{"compound": "Ca5(BO3)3F", "space_group": "Cm", "method": "DFT-r2SCAN", "density [g/cm³]": 2.91, "energy above competing phases [meV/atom]": 4, "cohesive energy [eV/atom]": 6.31}
{"compound": "triclinic TlNbI3Br2Cl", "space_group": "P1", "method": "vdW-DF-cx", "density [g/cm³]": 5.03, "energy above competing phases [meV/atom]": 30}